First-principles data

elementary step CH₃CH₂OH* → CH₃CHOH* + H* on C₆H₆-covered Mo(110) with 1.7 preadsorbed C₆H₆ per nm², slab area 1.75 × 10⁻¹⁴ cm² per cell by r²SCAN+rVV10//rev-vdW-DF2 (remark: not checked against measurements) → ΔE_rxn (species adsorbed separately) -0.48 eV